Calculations on electrons in 2H-molybdenum(IV) selenide with PBEsol on HSE06 bands + spin-orbit coupling yield a carrier drift mobility (300 K) of 160 cm² V⁻¹ s⁻¹, a weighted mobility (T = 300 K) of 450 cm² V⁻¹ s⁻¹, a diffusivity at room temperature of 4.1 cm²/s, a momentum relaxation time at room temperature of 54 fs, an acoustic-phonon resistivity share ρac/ρ to the nearest 5% of 15 and a conductivity effective mass m*c at room temperature of 0.59 mₑ.
Calculations on L21 Co2FeSi with r2SCAN yield a wavenumber shift per unit pressure of the highest-lying mode of 3.0 cm-1/GPa, a −d ln ω_max/d ln V of 2.06, a minimum mode Grüneisen parameter γ_min (ω ≥ 50 cm-1) of 1.76 and an elastic bulk modulus of 227 GPa.
Calculations on ZnScGaO4 [No. 160] (600 K) with r2SCAN yield a 3rd-order/2nd-order force ratio in percent for thermal displacements with classical statistics of 23, a 100 × τ_4ph⁻¹/τ_total⁻¹ for heat-carrying modes of 14 and a wave-like tunneling share of κL in percent of 8.
Calculations on BaAl2SnS6 [No. 15] (300 K) with r2SCAN+rVV10 yield a κ_lat (a axis) of 1.8 W/m-K, a κL along b of 1.7 W/m-K and a c-axis phonon thermal conductivity kph of 2.5 W/m-K.